Calculated properties

1. BaAl₂Sb₂ (space group R3̄m, #166): r²SCAN+rVV10 mean Bader basin volume V_Bader of Ba 29.1 Å^3, mean Bader basin volume V_Bader of Al 13.4 Å^3, mean Bader basin volume V_Bader of Sb 48.0 Å^3
2. AlSeCl (space group C2/m, #12): r²SCAN+rVV10 mean Bader basin volume V_Bader of Al 5.6 Å^3, mean Bader basin volume V_Bader of Se 38.0 Å^3, mean Bader basin volume V_Bader of Cl 34.3 Å^3